Calculated properties

Q: What does PBEsol give for NbW in Fd-3m (on the lattice of TaNb)?
A: The DOS near EF (about ±0.2 eV) is 0.764 states/eV per atom, the mean Fermi velocity ⟨vF⟩ is 6.372 10⁵ m/s, the Drude plasma energy ħω_p averaged over directions is 7.565 eV and the mean ρ0 × λ over crystal directions is 7.024 10⁻¹⁶ Ω m².

Task: estimate the PBEsol result for Au2BaP2 in I4/mmm.
Answer: DOS near EF (about ±0.2 eV) 0.226 states/eV per atom

Q: What does HSE03+SOC give for AlGa2ZnBa in I-4m2 (-1% uniaxial strain along [001])?
A: The DOS near EF (about ±0.2 eV) is 0.296 states/eV per atom, the elastic strain energy is 0.580 meV atom⁻¹ and the σ (uniaxial, tension positive) is -0.765 GPa.

Task: estimate the HSE06 result for Pd3V in Pm-3m (+1.6% biaxial strain in the (111) plane) (remark: not the ground state).
Answer: DOS near EF (about ±0.2 eV) 0.392 states/eV per atom, electron spin polarization in an energy window around EF 10.32 %, largest on-site spin moment 1.914 Bohr magnetons and direction-averaged in-plane stress σip (positive for tension) 5.406 GPa

Q: What does OFR2 give for TiNbAl in P63/mmc (+2.4% shear strain between [11-20] and [1-100])?
A: The DOS near EF (about ±0.2 eV) is 0.449 states/eV per atom, the elastic strain energy is 2.481 meV atom⁻¹ and the τ is 1.991 GPa.

Task: estimate the PBEsol result for Ba2As in I4/mmm (-1.5% biaxial strain in the (100) plane).
Answer: DOS near EF (about ±0.2 eV) 0.614 states/eV per atom, elastic strain energy 4.152 meV atom⁻¹ and direction-averaged in-plane stress σip (positive for tension) -1.262 GPa

Task: estimate the PBEsol+SOC result for InMn2B2 in Cmmm.
Answer: DOS near EF (about ±0.2 eV) 0.732 states/eV per atom

Q: What does r2SCAN+rVV10 give for Ir3LaGe2 in P6/mmm?
A: The DOS near EF (about ±0.2 eV) is 0.327 states/eV per atom.

Q: What does r2SCAN give for PtRh2Ir in I4/mmm?
A: The DOS near EF (about ±0.2 eV) is 1.129 states/eV per atom, the mean Fermi velocity ⟨vF⟩ is 4.667 10⁵ m/s, the Drude plasma energy ħω_p averaged over directions is 7.834 eV, the ωp (basal plane) is 8.351 eV, the free-carrier plasma energy in the c direction is 6.682 eV and the mean ρ0 × λ over crystal directions is 4.646 10⁻¹⁶ Ω m².

Q: What does rMS-RPBEl give for Ti4SiCN2 in Pmm2 (remark: doubtful: the average over energy may be far from the value at the Fermi level itself, and can even change the other way)?
A: The DOS near EF (about ±0.2 eV) is 0.413 states/eV per atom.

Q: What does HSE12 give for Bi2HgInP2 in Pm?
A: The DOS near EF (about ±0.2 eV) is 0.312 states/eV per atom.

Task: estimate the v2-sregTM result for TaRuCo in P63/mmc.
Answer: DOS near EF (about ±0.2 eV) 0.641 states/eV per atom

Q: What does LAK give for Si4GeSn3 in R3?
A: The DOS near EF (about ±0.2 eV) is 0.221 states/eV per atom.

Q: What does HSE12 give for Al7Ir in Cmmm?
A: The DOS near EF (about ±0.2 eV) is 0.239 states/eV per atom.

Q: What does HSE06 give for AlNbHf2 in P4/mmm (on the lattice of Hf2ZrAl)?
A: The DOS near EF (about ±0.2 eV) is 0.585 states/eV per atom and the mean Fermi velocity ⟨vF⟩ is 4.005 10⁵ m/s.

Q: What does r2SCAN give for Ba2AuSb in P4/mmm?
A: The DOS near EF (about ±0.2 eV) is 0.304 states/eV per atom, the mean Fermi velocity ⟨vF⟩ is 5.214 10⁵ m/s, the Drude plasma energy ħω_p averaged over directions is 2.647 eV, the ωp (basal plane) is 1.629 eV, the free-carrier plasma energy in the c direction is 3.964 eV and the mean ρ0 × λ over crystal directions is 41.94 10⁻¹⁶ Ω m².